Calculated properties

| Crystal | Space group | System | Theory | Remark | Result |
|---|---|---|---|---|---|
| thortveitite-type Ge2O7Sc2 | - | - | AM05 | - | calculated maximum gap around the Fermi energy 4.477 eV; calculated E_LUMO − E_HOMO 4.477 eV |
| AlPt3 | P4/mbm, #127 | Co-for-Al substitution, 1 in every 8 substituted | DFT (r2SCAN) | doubtful | total magnetization of the cell 3.086 μB |